First-principles data

Crystal; Symmetry; Case; Functional; Remark; Isotropic hyperfine coupling constant of ⁶⁷Zn [MHz]; Axial component (A∥ − A_iso)/2 of the ⁶⁷Zn hyperfine tensor [MHz]
wurtzite ZnO; P63mc; Na on Zn's site next to S on O's site, charge 0, spin 1/2, about C3v symmetry, nucleus: Zn with 4 O at 1.96 to 1.98 Å, 4.58 Å from the atom with the most spin, mean of 6 alike; PBEsol on HSE06 geometries; "this charge is never the stable one; not a gapped ground state in this method; the isotropic part lacks core polarization"; -2.01; 0.29
wurtzite aluminum nitride; P6_3mc; Zn–vacancy complex (ZnAl–VAl), charge -1, spin 3/2, about Cs symmetry, nucleus: Zn with 4 N at 1.97 to 2.03 Å, part of the defect, 1.97 Å from the atom with the most spin; HSE06; the isotropic part lacks core polarization; -6.13; 0.91